{"formula": "atomic H adsorbed on Mo(110) precovered with 4.6 CN per nm²", "case": "1.75 nm² cell", "xc": "RPBE//rev-vdW-DF2", "remark": "the same calculation in rev-vdW-DF2 missed its lab check on clean surfaces; the clean surface's cell may differ in width", "change in adsorption energy from the clean surface (positive if weaker) [eV]": 0.21}
{"formula": "COOH adsorbed on Ru(0001) precovered with 1.3 PhEt per nm²", "case": "1.59 nm² cell, PhEt: ethylbenzene", "xc": "optB88-vdW//rev-vdW-DF2", "remark": "the same calculation in rev-vdW-DF2 missed its lab check on clean surfaces; the clean surface's cell may differ in width", "change in adsorption energy from the clean surface (positive if weaker) [eV]": -0.29}